We ran r2SCAN on HSE06 geometries on Ga-site In paired with Ga-site Fe in gallium nitride (GaN) (charge 0, spin 5/2, about Cs symmetry, nucleus: Ga with 4 N at 1.94 to 1.95 Å, 3.15 Å from the atom with the most spin, mean of 2 alike) (remark: the isotropic part lacks core polarization; in a test radical the isotropic part was over 25% off the all-electron value) and found that its isotropic ⁶⁹Ga hyperfine coupling a is 7.43 MHz and its axial ⁶⁹Ga hyperfine coupling b (A∥ = a + 2b) is 1.00 MHz.